Calculated properties

HfO<sub>2</sub>:Ti (12.5 cat%) in the monoclinic P21/c phase (in-plane lattice fixed to the polar phase's (001) plane at 0% biaxial strain, most stable orientation of this phase, one Hf<sub>28</sub>Ti<sub>4</sub>O<sub>64</sub> special quasirandom structure) was studied in r²SCAN+rVV10, where its mean Bader charge of Ti equals 2.35 e, its mean Bader charge of Hf equals 2.72 e and its mean Bader charge of O equals -1.34 e.
An O atom (bonded to 2 Ga and 1 Zn; 2.67 Å from the defect) at interstitial H (charge -1; as H on metal; nearest metals Ga at 1.8 Å, In at 2.0 Å, Ga at 2.9 Å, In at 2.9 Å and In at 3.0 Å) in non-crystalline InGaZnO<sub>4</sub> was studied in HSE06 on r²SCAN geometries (remark: such values missed their lab check; a learned potential made the glass; usually not the lowest form at this charge), where its quadrupole coupling C_Q of ¹⁷O equals 4.03 MHz.
the Mo_2 cluster on Ru(0001) with a 1/4 ML (2×2) O overlayer in hcp hollow sites (most stable structure located, not reacted with the substrate) was studied in PBEsol (remark: the same calculation in r2SCAN+rVV10 missed its lab check; rests on an intact structure that is metastable against reacting with the surface), where its binding energy per atom against isolated adatoms (positive if bound) equals 0.48 eV, its energy to detach one atom as an isolated adatom equals 0.95 eV, its energy per atom relative to the bulk metal equals 1.86 eV and its binding energy per atom against free atoms (positive if bound) equals 5.26 eV.
Within ωB97X-D3(BJ), gaseous VS⁻ (triplet, anion of: vanadium monosulfide) (remark: a ground state's spin is unsure) is found to have a zero-point energy of 0.031 eV and a harmonic wavenumber of 500 cm-1.
An O atom (bonded to 2 In and 1 Zn at 1.89 to 2.14 Å) in amorphous In-Ga-Zn oxide (In:Ga:Zn = 2:1:1) (defect-free, quenched sample 1) was studied in HSE06 on r²SCAN geometries (remark: such values missed their lab check; a learned potential made the glass), where its quadrupole coupling C_Q of ¹⁷O equals 4.67 MHz.
the reaction SiBr2Cl* → SiBrCl* + Br* on Si-terminated ZrSi2(021) (axes c < a < b) was studied in harmonic transition-state theory on optB88-vdW//rev-vdW-DF2 (remark: the same calculation in rev-vdW-DF2 missed its lab check on barriers), where its log10 of the forward rate constant in s⁻¹ (200 °C) equals 10.8, its log10 of the forward rate constant in s⁻¹ (300 °C) equals 11.0, its log10 of the forward rate constant in s⁻¹ (400 °C) equals 11.3 and its log10 of the backward rate constant in s⁻¹ (300 °C, per site at unit coverages) equals 4.7.
A surface Hf atom (bonded to 6 O, and to O of the adsorbate; 3.1 Å below the adsorbate-free surface's top heavy atom; one of 2 alike) beside adsorbed atomic O on a-HfO<sub>2</sub> with OH coverage of 6.7 nm⁻² (adsorbate coverage of 0.84 per nm²) was studied in PBEsol ΔSCF on r²SCAN+rVV10 geometries (remark: its lab check passed, but had no case like this; one small patch, and a learned potential made the glass; a bond of the surface opens; less sure for a transition metal in a compound), where its core-level Hf 4f7/2 binding-energy shift (relative to the substrate's own line) equals 0.20 eV.
tricarbonyl(1,3-cyclohexadiene)ruthenium adsorbed on α-cristobalite SiO2(101) with 4.9 single silanols per nm² (molecular adsorbate, areal density 0.61 nm⁻²) was studied in rev-vdW-DF2//r²SCAN+rVV10 (remark: the same calculation in r2SCAN+rVV10 missed its lab check), where its adsorption energy (negative if bound) equals -0.57 eV.
Within optB88-vdW//r²SCAN+rVV10, the reaction [C4H9S]* + Ru(tmm)(CO)3 → [C4H9S]Ru(tmm)(CO)2* + CO (Ru(tmm)(CO)3 = tricarbonyl(trimethylenemethane)ruthenium) at a full inhibitor layer of butanethiol (bound by BuSH → C4H9S* + H*; 5.1 per nm²) on clean C54-TiSi<sub>2</sub>(001) surface (supercell area of 1.57 nm²) (remark: not checked against measurements; a structure isn't fully relaxed; from a constrained structure, not a true saddle; the slab has a lower form) is found to have a transition-state energy (relative to the separated reactants) of 3.98 eV and an activation barrier (from the adsorbed state) of 4.54 eV.
Within harmonic transition-state theory on rev-vdW-DF2, the reaction MoO2I2* → MoO2I* + I* on Mo(110) (remark: this method missed its lab check on barriers; it probably has a faster way to split) is found to have a log10 of the forward rate constant in s⁻¹ (200 °C) of 9.0, a log10 of the forward rate constant in s⁻¹ (300 °C) of 9.6, a log10 of the forward rate constant in s⁻¹ (400 °C) of 10.1 and a log10 of the reaction probability per collision from the gas (300 °C) of 0.0.
The reaction [C5H9O2]* + Ru(EtCp)2 → EtCp* + [C5H9O2]Ru(EtCp) (Ru(EtCp)2 = bis(ethylcyclopentadienyl)ruthenium) at a full inhibitor layer of pivalic acid (bound by tBuCOOH + NH2* → C5H9O2* + NH3; 3.4 per nm²), less one molecule per cell, on amorphous Si<sub>3</sub>N<sub>4</sub> with 4.3 NH<sub>2</sub> and 4.3 NH per 100 Å² of surface (supercell area of 1.16 nm²) was studied in HSE06-D3(BJ)//r²SCAN+rVV10 (remark: not checked against measurements; from a constrained structure, not a true saddle; its edge-sharing tetrahedra may be unusually reactive; one patch of a glass that a learned potential made; the slab has a lower form), where its transition-state energy (relative to the separated reactants) equals 5.76 eV and its activation barrier (from the adsorbed state) equals 6.61 eV.
Interstitial Li in beta-Ga2O3 [C2/m] (in the lowest form on its migration path) was studied in r2SCAN (remark: not checked against measurements), where its lowest principal value of the elastic dipole (positive if it expands the crystal) (charge +1, Fermi level at the valence band top) equals 1.3 eV, its middle principal value of the elastic dipole (positive if it expands the crystal) (charge +1, Fermi level at the valence band top) equals 5.0 eV and its highest principal value of the elastic dipole (positive if it expands the crystal) (charge +1, Fermi level at the valence band top) equals 11.0 eV.
Within PW6B95-D3(BJ)//ωB97X-D3(BJ), the gas-phase ligand exchange MoH2Cp2 + Zn(C2H5)2 → MoH(C2H5)Cp2 + ZnH(C2H5) (remark: not checked against measurements) is found to have a reaction enthalpy at 298 K of 44.9 kJ/mol.
Within LAK on r²SCAN geometries, an O atom (bonded to 4 In; 3.95 Å from the defect) at interstitial H (charge +1; as a hydroxyl; nearest metals Zn at 2.4 Å, In at 2.6 Å, Ga at 2.6 Å, In at 2.7 Å and In at 2.8 Å) in non-crystalline In–Ga–Zn oxide with [In]:[Ga]:[Zn] = 10:1:1 (remark: such values missed their lab check; a learned potential made the glass) is found to have a quadrupole coupling C_Q of ¹⁷O of 2.64 MHz.
the Si-O hydrolysis step in acidic wet etching of low-k OSG (modeled by the Si(CH<sub>3</sub>)<sub>3</sub>-OSiH<sub>3</sub> cluster) with aqueous H<sub>3</sub>O⁺ (direct mechanism with no adduct intermediate, 3 additional explicit waters, etchant concentration 1 mol/L) was studied in r²SCAN-D4/SMD//B3LYP-D4 (remark: this method missed its lab check; probably too high, as the hydronium must stay beside the bond), where its Gibbs energy barrier at 25 °C (largest rise from the reactants or any minimum reached first) equals 101.2 kJ/mol and its log10 of the Eyring rate per bond in s⁻¹ (25 °C, 1 mol/L of etchant) equals -4.9.
the gas-phase reaction TeH(NHtBu) → Te + tBuNH2 was studied in ωB97M-V//PBE0-D3(BJ) (remark: not checked against measurements; spin-orbit coupling is treated only roughly), where its reaction enthalpy at 298 K equals 44.4 kJ/mol, its Gibbs energy of reaction at 298 K and 1 bar equals 8 kJ/mol, its Gibbs energy of reaction at 500 K and 1 bar equals -17 kJ/mol and its Gibbs energy of reaction at 700 K and 1 bar equals -41 kJ/mol.